Calculated properties

* ZrTaB4 (Immm): r2SCAN volume 9.6 Å³/atom
* MoPt (Pmma, No. 51), under biaxial strain of -0.8% in the (010) plane: MEAM (force field) volume 14.6 Å³/atom